Calculated properties

HSE06 gives the complex formed by a gallium-for-zirconium substitution and a carbon-for-oxygen substitution in baddeleyite (zirconium oxide) (charge 0, spin 1/2, on the O site with 3 Zr at a mean 2.09 Å, about C1 symmetry, nucleus: O with 3 Zr at 2.03 to 2.18 Å, 2.98 Å from the atom with the most spin) (remark: this charge is never the stable one) a principal component of A(¹⁷O) with the smallest absolute value of -4.26 MHz, an intermediate-magnitude principal value of the ¹⁷O hyperfine tensor of -4.48 MHz, a largest-magnitude principal value of the ¹⁷O hyperfine tensor of -11.7 MHz and a core spin-polarisation contribution to A_iso(¹⁷O) of 1.81 MHz.